First-principles data

1. Al3Ta (101) in I4/mmm, outer planes as cut: Ta/Al/Al/Al at depths of 0.0/0.9/1.8/2.6 Å, axes: 3.8 × 3.8 × 8.6 Å: rev-vdW-DF2 (remark: not checked against measurements) work function 3.69 eV [observed: Al3Ta (phase not stated): work function 3 eV (1500 K, approximate)]
2. CH3NHCHCH2 on Rh(111): rev-vdW-DF2 (remark: this method missed its lab check on binding energies) adsorption free energy in the harmonic approximation at 200 °C and 10 Pa -0.58 eV, adsorption free energy in the harmonic approximation at 300 °C and 10 Pa -0.30 eV, adsorption free energy in the harmonic approximation at 400 °C and 10 Pa -0.01 eV
3. amorphous indium zinc oxide with an atomic In:Zn ratio of 1:3, O atom (neighbours Zn at 1.91 Å (which has 3 O), Zn at 2.06 Å (5 O), Zn at 2.13 Å (5 O), In at 2.16 Å (5 O)), pristine structure from quench run 4, 1 eV line broadening, absolute energy scale set by the measured peak of ZnO: r2SCAN with half a core hole (remark: such values missed their lab check; a learned potential made the glass) O K-edge absorption onset at a cross section of 0.25 Mb 531.66 eV, centroid energy of the O K-edge absorption spectrum between 528 and 548 eV 538.43 eV, energy position of peak 1 of 3 in the O K-edge X-ray absorption near-edge structure 533.4 eV, energy position of oxygen K-edge XANES peak 2 of 3 535.6 eV, energy position of peak 3 of 3 in the O K-edge absorption spectrum 537.4 eV
4. the transition state of the gas-phase reaction MoO2Br2 + cyclo[NHSiH2NHSiH2] → MoO2(NHSiH2NHSiH2Br)Br, singlet path; second reactant: a molecular model of a silazane ring of two Si; surface modeled: silicon nitride: ωB97X-D3(BJ) bond-breaking Mo···Br distance 2.63 Å, Mayer bond order of the breaking Mo–Br bond 0.65, bond-breaking Si···N distance 1.99 Å, Mayer bond order of the breaking Si–N bond 0.64, Mo-N distance (forming bond) 2.13 Å, Mayer bond order of the incipient Mo···N bond 0.57
5. Si2Ti in Cmcm, Co_Si, Wyckoff 4c site of Si, shortest interatomic distance 2.51 Å (to Si): r2SCAN meta-GGA (remark: its electronic state is unsure) point-defect relaxation volume from a 216-site supercell calculation -3.9 Å³, minimum interatomic distance between the defect atom and Si 2.39 Å, displacement of the Co defect atom from its site center 0.33 Å, Bader charge of the Co defect atom -0.57 e
6. Mo in place of one Si atom in the top plane of the Si-terminated MnP-type RhSi(011) surface, cell edges b₀ < a₀ < c₀: rev-vdW-DF2 (remark: magnetic, but relaxed without spin) z(Mo) − z(top atoms of clean surface) 0.44 Å, off-centre displacement of the molybdenum atom 0.47 Å, nearest Mo–Rh separation 2.49 Å, nearest Mo–Si separation 2.66 Å, partial charge on Mo from Bader analysis 0.65 e, largest atomic displacement in the host lattice 0.12 Å
7. the gas-phase dissociative electron attachment e⁻ + SiBr(OMe)3 → Si(OMe)3 + Br⁻: PBE0-D3(BJ)//ωB97X-D3(BJ) (remark: not checked against measurements) Eth (thermochemical, 0 K) 1.08 eV
8. β-Si3N4(0001) slab carrying 6.0 NH2 and 6.0 NH per square nanometer, recoil ejection of H from the surface, H recoil perpendicular to and away from the surface, outermost site, 1 H–N surface bond, cell area 1.50 nm², 0 K: r2SCAN meta-GGA pre-kick H-N surface-attachment bond length 1.01 Å, atoms-in-molecules (AIM) charge on the kicked H before the impulse 0.41 e, average QTAIM charge of the N atoms directly bonded to it before the impulse -1.65 e
9. clean Si0.5Ge0.5(001)-2×1, band of the Si-H stretch of SiH3 bonded to Si (one mode per cell) at the reacting site after the step SiH4(g) → SiH3* + H* (at the two atoms of one dimer (bare Si and bare Si)), 2.5 nm² supercell: r2SCAN+rVV10 (remark: not checked against measurements; this method's intensities are noisy on Si and Ge, and weak ones by twofold or more; the product may have lower forms) absolute IR intensity A per cell (E-field perpendicular to the surface) 19 km/mol
10. HfO4Zr in P2_1, C_Zr, atomically ordered alloy, each species in equilibrium with its pure elemental phase: rev-vdW-DF2 with HSE06 band edges (remark: not checked against measurements) defect formation energy E^f for a mid-gap Fermi level 8.81 eV, thermodynamically stable charge state at EF = E_VBM + Eg/2 0.00 e
11. RhAl in Pm-3m, free-standing 0.44 nm diameter [111] nanowire, 6 atoms per repeat, as Al3Rh3, 300 K, current along the wire: r2SCAN meta-GGA (remark: not checked against measurements; magnetic here, unlike the bulk, perhaps spuriously; its moments gain little, and may vanish with more k-points) ballistic conductance 1.76 G₀, Sharvin conductance per unit area 0.889 ×10¹⁵ S/m², bulk-normalized ballistic conductance per area 2.13, (σ/τ)/(σ/τ)_bulk at equal constant τ 1.33, majority-spin fraction of the ballistic conductance 57 %
12. outward hopping of N atoms at the NiSi(111) surface with Ni/Si termination, axes b < a < c, the most weakly bound atom of an adsorbed layer of 10.4 N atoms/nm² (8 per cell), with the others left on the surface, from its most stable site 2.15 to 4.3 Å deep to that up to 2.15 Å deep: RPBE + harmonic transition-state theory on rescaled rev-vdW-DF2 geometries and vibrations (remark: not checked against measurements; a whole plane shifted sideways, so it may depend on the slab's size) decadic logarithm of the 200 °C rate coefficient in s⁻¹ 5.1, decadic logarithm of the 300 °C rate coefficient in s⁻¹ 6.5, decadic logarithm of the 400 °C rate coefficient in s⁻¹ 7.5
13. clean Mo(110), reaction Mo(CO)6 → Mo(CO)5* + CO* at a full inhibitor layer of CF3COOH (bound by CF3COOH → C2OF3* + O* + ½ H2; 3.9 per nm²), 1.54 nm² surface unit cell: rev-vdW-DF2//r2SCAN+rVV10 (remark: not checked against measurements) ΔE, separated reactants → adsorbed products 0.24 eV
14. IrH adsorbed on Ir(111): rev-vdW-DF2 (remark: this method missed its lab check) energy of formation from Ir(s) and H2(g) 1.27 eV
15. cubic AsB in F-43m, F_As, 1 x 10^20 uncharged defects per cm³, fluorine relaxed away from the ideal site: PBEsol (partly with r2SCAN force constants) + T-matrix and Boltzmann transport (remark: the same calculation in r2SCAN missed its lab check; from a small supercell, whose images affect the defect strongly) mean phonon-defect scattering rate at 1.5 THz (force-constant perturbation only) 2.8 ns⁻¹, mean phonon-defect scattering rate at 2 THz (force-constant perturbation only) 220 ns⁻¹, mean phonon-defect scattering rate at 3 THz (force-constant perturbation only) 56 ns⁻¹, mean phonon-defect scattering rate at 4 THz (force-constant perturbation only) 92 ns⁻¹, mean phonon-defect scattering rate at 6 THz (force-constant perturbation only) 87 ns⁻¹, mean phonon-defect scattering rate at 8 THz (force-constant perturbation only) 73 ns⁻¹
16. the Σ31 (651)[-111] symmetric tilt grain boundary in rock-salt TiN: RPBE (remark: not checked against measurements) GB energy 1.904 J/m²